With hybrid DFT (HSE06), we obtain for N replacing C paired with a vacancy on the Si sublattice in zinc-blende silicon carbide (3C polytype, charge 0, spin 3/2, about C3v symmetry, nucleus: C with 3 Si at 1.84 Å, with the most spin, mean of 3 alike) (remark: a state with opposed spins is lower; not HSE06's ground state) a principal ¹³C hyperfine coupling constant of smallest magnitude of 14.2 MHz, a ¹³C hyperfine principal value A2 (intermediate in magnitude) of 14.4 MHz, a ¹³C hyperfine tensor eigenvalue with the largest absolute value of 78.8 MHz and a core-polarization contribution to the ¹³C isotropic hyperfine coupling constant of -24.6 MHz.